compound & space group & method & remark & highest-frequency Γ mode without LO–TO splitting [1/cm] \\
\hline
Ba3SnCl2 & Immm & PBEsol & without LO-TO splitting & 132 \\
Pt$_{2}$AuZn$_{7}$ & P3m1 & SevenNet-0 (machine-learned potential) & without LO-TO splitting & 203 \\
Ti$_{5}$GaSb$_{2}$ & I4/mcm & PBEsol & without LO-TO splitting & 332 \\
Ca$_{2}$MgSe$_{3}$ & Immm & PBEsol & without LO-TO splitting & 226 \\
La$_{2}$ZnIn & P4/mmm & PBEsol & without LO-TO splitting & 118 \\
RaBiO$_{2}$I & Cmcm & PET-MAD-S 1.6 (machine-learned potential) & without LO-TO splitting & 517 \\
SrMnNiGe$_{2}$ & I$\bar{4}$m2 & r2SCAN & without LO-TO splitting & 270 \\
V$_{3}$W$_{3}$Cr$_{2}$ & Immm & PBEsol & without LO-TO splitting & 324 \\